Calculated properties

When the (100) beta-silver gallium oxide surface (outermost layer O, subsurface Ga, AgO and AgGaO, from the bulk band edges) is calculated with HSE, the valence band maximum below the vacuum level is 7.15 eV. When the (010) orthorhombic CaCTeO₅ surface (space group No. 61) (outermost layer O, subsurface Ca, from the bulk band edges) is calculated with r²SCAN, the valence band maximum below the vacuum level is 6.80 eV. When the (100) orthorhombic Cs₂MgCl₄ surface (space group No. 62) (outermost layer Cs, subsurface 2 Cl, Cl, Mg and Cs, from the bulk band edges) is calculated with HSE, the valence band maximum below the vacuum level is 7.85 eV. We ran r²SCAN on the (001) tetragonal Zr₂Pd₂GaBi surface (space group No. 122) (outermost layer half a layer of Pd, subsurface Zr, from the bulk band edges) and found that its valence band maximum below the vacuum level is 4.30 eV. We ran HSE on a (10-11)-oriented surface of rhombohedral CeSc₃(BO₃)₄ (cerium scandium borate) (space group No. 155) (outermost layer 2 O, subsurface Sc, from the bulk band edges) and found that its valence band maximum below the vacuum level is 6.46 eV. We ran HSE on the (100) surface of LaS2 (space group Pnma) (ending in S over LaS, from the bulk band edges) and found that its valence band maximum below the vacuum level is 5.65 eV. We ran r²SCAN on the (011) triclinic Ga(SO₄)F surface (space group No. 2) (outermost layer O, subsurface S, from the bulk band edges) and found that its valence band maximum below the vacuum level is 10.40 eV. We ran HSE on the (11-20) hexagonal indium manganite surface (space group No. 185) (outermost layer Mn₃O₅, subsurface O, from the bulk band edges) and found that its valence band maximum below the vacuum level is 6.23 eV. We ran r²SCAN+U on a (001)-oriented surface of orthorhombic NiSO₄ (nickel(II) sulfate) (space group No. 63) (outermost layer half a layer of Ni, subsurface O, from the bulk band edges) and found that its valence band maximum below the vacuum level is 6.68 eV. We ran HSE on the (001) scheelite-type SrZnF₄ surface (outermost layer 2 F, subsurface SrZn, from the bulk band edges) and found that its valence band maximum below the vacuum level is 9.92 eV. When the (111) orthorhombic BaAuSeF surface (space group No. 67) (outermost layer half a layer of Au, subsurface Se, from the bulk band edges) is calculated with r²SCAN, the valence band maximum below the vacuum level is 5.11 eV. When the (001) orthorhombic NiGeO₃ surface (space group No. 51) (outermost layer O, subsurface Ge and 2 O, from the bulk band edges) is calculated with r²SCAN+U, the valence band maximum below the vacuum level is 7.58 eV.